[MGGAC] SnBr2I2 (C2/c), at 3 GPa: theoretical band gap = 2.6 eV